HSE06 gives O vacancy in α-quartz GeO2 (P3121) a metastable transition level above valence band (+2/+1) of 3.19 eV, a metastable transition level below conduction band (+2/+1) of 2.27 eV, a metastable transition level above valence band (+1/0) of 1.81 eV and a metastable transition level below conduction band (+1/0) of 3.66 eV.
DD-RSH-CAM gives Zr incorporated on the Y sublattice in CuY3GeS7 (P63, #173) a transition level above valence band (+1/0) of 2.22 eV, a transition level below conduction band (+1/0) of 1.05 eV, a transition level above valence band (0/-3) of 2.81 eV and a transition level below conduction band (0/-3) of 0.46 eV.